Computed values

PBEsol predicts that the band of the bend of SiH bonded to three Si (2 modes per cell) at the reacting site before the step Si-H* + Hf(NEtMe)4 → Si-NEtMe* + HfH(NEtMe)3 on Si(100)-(2×1):H with one H bonded to each Si of every dimer (1.2 nm² cell) (remark: not checked against measurements) has an IR intensity per cell from the dynamic dipole normal to the surface of 0.2 km/mol.